{"formula": "monoclinic Cu2Ge3O8", "sg": "C2/m, #12", "case": "at 600 K", "xc": "r2SCAN", "frequency at 50% cumulative lattice thermal conductivity [cm-1]": 76, "frequency at 90% cumulative lattice thermal conductivity [cm-1]": 229}
{"formula": "cubic Ba2YbIrO6", "sg": "Fm-3m, #225", "case": "at 600 K", "xc": "r2SCAN", "frequency at 50% cumulative lattice thermal conductivity [cm-1]": 75, "frequency at 90% cumulative lattice thermal conductivity [cm-1]": 191}
{"formula": "Ba3LaInO6", "sg": "R-3c", "case": "at 300 K", "xc": "r2SCAN", "frequency at 50% cumulative lattice thermal conductivity [cm-1]": 48, "frequency at 90% cumulative lattice thermal conductivity [cm-1]": 189}
{"formula": "tetragonal HfTaVO6", "sg": "P42nm, #102", "case": "at 300 K", "xc": "r2SCAN+U", "frequency at 50% cumulative lattice thermal conductivity [cm-1]": 69, "frequency at 90% cumulative lattice thermal conductivity [cm-1]": 192}
{"formula": "Ca3YAs3", "sg": "P213", "case": "at 300 K", "xc": "r2SCAN", "frequency at 50% cumulative lattice thermal conductivity [cm-1]": 53, "frequency at 90% cumulative lattice thermal conductivity [cm-1]": 169}
{"formula": "M'-fergusonite EuTaO4", "case": "at 600 K", "xc": "r2SCAN", "frequency at 50% cumulative lattice thermal conductivity [cm-1]": 65, "frequency at 90% cumulative lattice thermal conductivity [cm-1]": 345}
{"formula": "MgZn3O4", "sg": "Cm", "case": "at 600 K", "xc": "r2SCAN", "frequency at 50% cumulative lattice thermal conductivity [cm-1]": 74, "frequency at 90% cumulative lattice thermal conductivity [cm-1]": 166}
{"formula": "NbV2Al", "sg": "Fm-3m", "case": "at 600 K", "xc": "r2SCAN", "frequency at 50% cumulative lattice thermal conductivity [cm-1]": 142, "frequency at 90% cumulative lattice thermal conductivity [cm-1]": 239}
{"formula": "K3BAs2", "sg": "C2/c", "case": "at 300 K", "xc": "r2SCAN+rVV10", "frequency at 50% cumulative lattice thermal conductivity [cm-1]": 29, "frequency at 90% cumulative lattice thermal conductivity [cm-1]": 78}
{"formula": "monoclinic BiCrSe3", "sg": "P21/m, #11", "case": "at 300 K", "xc": "r2SCAN+rVV10", "frequency at 50% cumulative lattice thermal conductivity [cm-1]": 29, "frequency at 90% cumulative lattice thermal conductivity [cm-1]": 84}
{"formula": "reidite (ZrSiO4)", "sg": "I41/a", "case": "at 300 K", "xc": "r2SCAN", "frequency at 50% cumulative lattice thermal conductivity [cm-1]": 102, "frequency at 90% cumulative lattice thermal conductivity [cm-1]": 313}
{"formula": "orthorhombic CaInAlS4", "sg": "Cmcm, #63", "case": "at 300 K", "xc": "r2SCAN", "frequency at 50% cumulative lattice thermal conductivity [cm-1]": 47, "frequency at 90% cumulative lattice thermal conductivity [cm-1]": 129}
{"formula": "tetragonal ordered ZnTe0.25Se0.5S0.25", "sg": "I-42m, #121", "case": "at 600 K", "xc": "r2SCAN", "frequency at 50% cumulative lattice thermal conductivity [cm-1]": 39, "frequency at 90% cumulative lattice thermal conductivity [cm-1]": 84}
{"formula": "orthorhombic Ca2(AsO4)Cl", "sg": "Pbcm, #57", "case": "at 300 K", "xc": "r2SCAN", "frequency at 50% cumulative lattice thermal conductivity [cm-1]": 73, "frequency at 90% cumulative lattice thermal conductivity [cm-1]": 251}
{"formula": "α-Na2PtO3", "sg": "C2/c", "case": "at 600 K", "xc": "r2SCAN", "frequency at 50% cumulative lattice thermal conductivity [cm-1]": 85, "frequency at 90% cumulative lattice thermal conductivity [cm-1]": 159}
{"formula": "orthorhombic Bi2Ga2Al2O9", "sg": "Pbam, #55", "case": "at 600 K", "xc": "r2SCAN", "frequency at 50% cumulative lattice thermal conductivity [cm-1]": 47, "frequency at 90% cumulative lattice thermal conductivity [cm-1]": 229}
{"formula": "FeScIrO6", "sg": "P-31c", "case": "at 300 K", "xc": "r2SCAN+U", "frequency at 50% cumulative lattice thermal conductivity [cm-1]": 64, "frequency at 90% cumulative lattice thermal conductivity [cm-1]": 239}
{"formula": "orthorhombic ZnCrN2", "sg": "Pna21, #33", "case": "at 600 K", "xc": "r2SCAN", "frequency at 50% cumulative lattice thermal conductivity [cm-1]": 69, "frequency at 90% cumulative lattice thermal conductivity [cm-1]": 122}
{"formula": "orthorhombic ordered Ba0.5Sr1.5Sn", "sg": "Pmc21, #26", "case": "at 300 K", "xc": "r2SCAN", "frequency at 50% cumulative lattice thermal conductivity [cm-1]": 30, "frequency at 90% cumulative lattice thermal conductivity [cm-1]": 83}
{"formula": "monoclinic CaYAgSe3", "sg": "P21/m, #11", "case": "at 300 K", "xc": "r2SCAN", "frequency at 50% cumulative lattice thermal conductivity [cm-1]": 30, "frequency at 90% cumulative lattice thermal conductivity [cm-1]": 147}
{"formula": "Ca3Mn2Ge3O12 garnet", "sg": "I41/a, #88", "case": "at 300 K", "xc": "r2SCAN+U", "frequency at 50% cumulative lattice thermal conductivity [cm-1]": 51, "frequency at 90% cumulative lattice thermal conductivity [cm-1]": 179}
{"formula": "monoclinic LiGdP4O12", "sg": "C2/c, #15", "case": "at 600 K", "xc": "r2SCAN", "frequency at 50% cumulative lattice thermal conductivity [cm-1]": 56, "frequency at 90% cumulative lattice thermal conductivity [cm-1]": 523}
{"formula": "monoclinic ordered Ta0.5Nb0.5ON", "sg": "C2/m, #12", "case": "at 300 K", "xc": "r2SCAN", "frequency at 50% cumulative lattice thermal conductivity [cm-1]": 63, "frequency at 90% cumulative lattice thermal conductivity [cm-1]": 262}
{"formula": "cubic AuCr2Se4", "sg": "Fd-3m, #227", "case": "at 600 K", "xc": "r2SCAN", "frequency at 50% cumulative lattice thermal conductivity [cm-1]": 26, "frequency at 90% cumulative lattice thermal conductivity [cm-1]": 106}
{"formula": "orthorhombic MgZrN2", "sg": "Pnma, #62", "case": "at 300 K", "xc": "r2SCAN", "frequency at 50% cumulative lattice thermal conductivity [cm-1]": 77, "frequency at 90% cumulative lattice thermal conductivity [cm-1]": 170}
{"formula": "rhombohedral Y2ZnTiO6", "sg": "R3, #146", "case": "at 300 K", "xc": "r2SCAN", "frequency at 50% cumulative lattice thermal conductivity [cm-1]": 62, "frequency at 90% cumulative lattice thermal conductivity [cm-1]": 148}
{"formula": "orthorhombic BaCo(SeO3)2", "sg": "Pnma, #62", "case": "at 300 K", "xc": "r2SCAN+U", "frequency at 50% cumulative lattice thermal conductivity [cm-1]": 44, "frequency at 90% cumulative lattice thermal conductivity [cm-1]": 135}
{"formula": "PdCrTiO6", "sg": "P42nm", "case": "at 300 K", "xc": "r2SCAN", "frequency at 50% cumulative lattice thermal conductivity [cm-1]": 89, "frequency at 90% cumulative lattice thermal conductivity [cm-1]": 250}
{"formula": "tetragonal Al2MoO6", "sg": "P42/mnm, #136", "case": "at 600 K", "xc": "r2SCAN", "frequency at 50% cumulative lattice thermal conductivity [cm-1]": 111, "frequency at 90% cumulative lattice thermal conductivity [cm-1]": 331}
{"formula": "Cu2CdGeTe2Se2", "sg": "Fmm2", "case": "at 300 K", "xc": "r2SCAN+rVV10", "frequency at 50% cumulative lattice thermal conductivity [cm-1]": 26, "frequency at 90% cumulative lattice thermal conductivity [cm-1]": 70}
{"formula": "orthorhombic ZrTe5", "sg": "Cmcm, #63", "case": "at 300 K", "xc": "r2SCAN+rVV10", "frequency at 50% cumulative lattice thermal conductivity [cm-1]": 35, "frequency at 90% cumulative lattice thermal conductivity [cm-1]": 94}
{"formula": "tetragonal Hf2ZrNi4Bi4", "sg": "I-42m, #121", "case": "at 300 K", "xc": "r2SCAN", "frequency at 50% cumulative lattice thermal conductivity [cm-1]": 40, "frequency at 90% cumulative lattice thermal conductivity [cm-1]": 102}